Simulation summary

| crystal | space group | method | remark | harmonic mean of the directional hole effective masses [m_0] |
|---|---|---|---|---|
| OsSbSe | P2<sub>1</sub>/c | DFT-LDA | doubtful | 0.775 |